Calculated properties

When the In–O complex (In_Ga–O_i) in beta-Ga2O3 (charge -1, spin 1/2, on the Ga site with 6 O at a mean 2.00 Å, about C1 symmetry) is calculated with DD-PBE0 on HSE06 geometries (remark: this charge is never the stable one), the net spin magnetization summed over all Ga sites is -0.02 electrons, the net spin magnetization summed over all In sites is -0.01 electrons and the net spin magnetization summed over all O sites is 1.03 electrons. We ran optB88-vdW//rev-vdW-DF2 on the reaction Al(N(CH3)2)(acac)* → Al(N(CH3)2)* + acac* on Al-terminated NiAl(100) (acac: acetylacetonate) (remark: the same calculation in rev-vdW-DF2 missed its lab check) and found that its forward activation barrier from the adsorbed reactant is 1.09 eV. When the recoil ejection of I from the surface of H-terminated Si(100)-(2×1) (initially one H per dimer atom) with 0.8 H atoms per nm² replaced by I (kick along the outward normal to the I atom, which has 1 I-Si bond to the surface and is outermost, 1.18 nm² cell at 0 K) is calculated with HSE06 on r2SCAN geometries (remark: the same calculation in r2SCAN missed its lab check on differences between elements' cohesive energies), the energy cost of removing a neutral iodine atom with all atomic positions fixed is 3.07 eV. When an O atom (of a hydroxyl; neighbours In at 2.09 Å (which has 6 O), Ga at 2.15 Å (5 O), In at 2.29 Å (6 O); H at 0.978 Å; 0.98 Å from the defect) at interstitial H (charge +1; as a hydroxyl; nearest metals Ga at 2.5 Å, In at 2.6 Å, Ga at 2.7 Å, In at 2.9 Å and Ga at 2.9 Å) in amorphous In-Ga-Zn oxide (In:Ga:Zn = 2:3:1) (1 eV broadening, energy scale calibrated to ZnO's measured peak) is calculated with r2SCAN with half a core hole (remark: not checked against measurements; a learned potential made the glass), the O K-edge XANES peak height (absolute cross section, peak 1 of 2) is 0.82 Mb and the peak absorption cross section at the oxygen K edge (2nd peak out of 2) is 1.23 Mb. When the product complex of the gas-phase abstraction Pt(acac)2 + O → Pt(CH3C(O)CHC(CH2)O)(acac) + OH (triplet; acac: acetylacetonate) is calculated with r2SCAN-D4//ωB97X-D3(BJ) (remark: not checked against measurements), the enthalpy at 298 K with respect to the infinitely separated reactants is -172.0 kJ mol⁻¹. When one impact of a neutral 5 eV H atom on bare amorphous Al2O3 (incident along the normal, on a line that passes 0.79 Å from O 0.6 Å below the top and 0.88 Å from Al 1.2 Å below the top, slab at 0 K, depths below the host's highest atom, negative above it) is calculated with r2SCAN molecular dynamics (remark: one trajectory, not a mean; a learned potential made the glass), the projectile depth in the 0.3 fs snapshot is -2.06 Å, the projectile depth in the 2.3 fs snapshot is -1.43 Å, the projectile depth in the 4.3 fs snapshot is -0.80 Å, the projectile depth in the 6.4 fs snapshot is -0.19 Å, the projectile depth in the 9.1 fs snapshot is 0.33 Å and the projectile depth in the 10.1 fs snapshot is 0.33 Å. When the Te–vacancy complex (Te_P–Va_Ga) in 3C-GaP (in its lowest form at each charge) is calculated with r2SCAN meta-GGA (remark: not checked against measurements), the algebraically smallest eigenvalue of P_ij, the elastic dipole tensor, in the -2 charge state with E_F at the valence-band edge (positive if the crystal expands) is -2.5 eV, the median eigenvalue of P_ij for q = -2 and E_F = E_v (positive = lattice expansion) is 0.8 eV and the maximum eigenvalue of the elastic dipole tensor P_ij for q = -2 and E_F = E_VBM (positive = expansive) is 0.8 eV. When the Ge–Si oxidation reaction between ClO⁻ and the GeH(SiH3)(OH)–SiH3 molecular cluster model of SiGe in aqueous solution (3 further explicit waters, etchant at 1 mol/L, an alternative to the lowest path found, one-step oxidation) is calculated with ωB97M-V/C-PCM//B3LYP-D4 (remark: this method missed its lab check; only the oxidant's O transfer was searched, and its Cl transfer may be much faster; ωB97M-V's barriers for Ge and SiGe are far above those from measured etch rates), the Δ‡G at 25 °C (greatest increase from the reactants or any preceding local minimum) is 44.3 kJ mol⁻¹. We ran r2SCAN meta-GGA on BP (F-43m) with 6.25% of the B atoms replaced by Sn (2.7×10²¹ cm⁻³) (periodic array of neutral dopants, at the undoped r2SCAN lattice, no spin-orbit coupling) (remark: not checked against measurements) and found that its VBM energy of the doped crystal relative to the pristine VBM, after alignment at the host cores is 0.073 eV, its unfolded spectral weight of the valence band maximum is 89 %, its Sn character of the VBM is 7.1 %, its dopant-induced CB edge shift (host-core reference) is -0.214 eV, its spectral weight P_Km(k) of the conduction band edge state is 88 % and its proportion of the CBM wavefunction residing on Sn is 9.9 %. When an O atom (bonded to 1 Ga and 2 Zn; 1.73 Å from the defect) at interstitial H (charge +1; as a hydroxyl; nearest metals Ga at 2.4 Å, Ga at 2.5 Å, Zn at 2.8 Å, Zn at 2.8 Å and Ga at 3.0 Å) in amorphous Ga-Zn-O with Ga:Zn = 1:1 is calculated with r2SCAN meta-GGA (remark: such values missed their lab check; a learned potential made the glass), the ¹⁷O quadrupolar coupling constant C_Q is 2.68 MHz and the asymmetry parameter η of the electric field gradient tensor is 0.28. When Si on Hf's site next to Ti on Hf's site in monoclinic HfO2 [P21/c] (charge -1, spin 1/2, about C1 symmetry, nucleus: Hf with 7 O at 2.05 to 2.25 Å, 3.33 Å from the atom with the most spin) is calculated with HSE06 hybrid DFT, the atomic spin population (Voronoi partitioning) is 0.003 electrons and the d-orbital spin population in the atom's PAW sphere is 0.002 electrons. We ran r2SCAN+rVV10 on 6-atom Fe nanocluster on bare Si-Co-Si-terminated CoSi2(111) (lowest form found, unreacted with the surface) (remark: this method missed its lab check; the flat form isn't level) and found that its energy gain per atom on clustering of isolated adatoms (positive if clustering is favorable) is -0.86 eV, its detachment energy of one atom to an isolated adatom is -0.82 eV, its energy per metal atom referenced to the bulk phase of the metal is 0.19 eV, its E_b/n relative to isolated gas-phase atoms (positive = bound) is 4.69 eV, its energy required to break up into separate 4- and 2-atom clusters on the surface is -0.76 eV and its energy required to break up into separate 3- and 3-atom clusters on the surface is -1.05 eV.